* FeF2 (C2/m), transition: Curie: r2SCAN+U+rVV10 fit to orders, Monte Carlo TC (energy-mapping method) 71 K; vs experimental value: FeF2 (amorphous): Curie temperature 21 K
* TlFe2CrO6 (R3), transition: Curie: r2SCAN+U fit to orders, Monte Carlo TC (energy-mapping method) 479 K
* Fe3O6Ti (P1, #1), transition: Curie: r2SCAN+U fit to orders, Monte Carlo TC (energy-mapping method) 466 K
* VO2 (P21/c), transition: Curie: r2SCAN fit to orders, Monte Carlo TC (energy-mapping method) 179 K
* pyrochlore Lu2O7V2 (Fd-3m, #227): r2SCAN+U+rVV10 fit to orders, Monte Carlo TC (energy-mapping method) 60 K; vs experimental value: Curie temperature 73 K (pyrochlore)
* CsFeO2 (P63mc, #186), transition: Curie: r2SCAN+U fit to orders, Monte Carlo TC (energy-mapping method) 860 K
* F6FeMo (R-3, #148), transition: Curie: r2SCAN+U fit to orders, Monte Carlo TC (energy-mapping method) 235 K
* CrF4Rb2 (Cmce, #64), transition: Curie: r2SCAN+U fit to orders, Monte Carlo TC (energy-mapping method) 51 K
* Br4CrIn2 (Cmce, #64): r2SCAN+rVV10 fit to orders, Monte Carlo TC (energy-mapping method) 302 K
* CrI3K (Pnma, #62): r2SCAN fit to orders, Monte Carlo TC (energy-mapping method) 226 K
* CoFeLiO3 (C2/m, #12), transition: Curie: r2SCAN+U fit to orders, Monte Carlo TC (energy-mapping method) 228 K
* Cr2MgS4 (Fd-3m, #227), transition: Curie: r2SCAN+rVV10 fit to orders, Monte Carlo TC (energy-mapping method) 94 K
* CrO8VW2 (Cmmm, #65): r2SCAN+U fit to orders, Monte Carlo TC (energy-mapping method) 133 K
* CrI6W (R3, #146): r2SCAN+rVV10 fit to orders, Monte Carlo TC (energy-mapping method) 141 K
* Cl4MnRb (R-3, #148), transition: Curie: r2SCAN+U fit to orders, Monte Carlo TC (energy-mapping method) 258 K
* CoMnS2 (I-42d, #122), transition: Curie: r2SCAN fit to orders, Monte Carlo TC (energy-mapping method) 401 K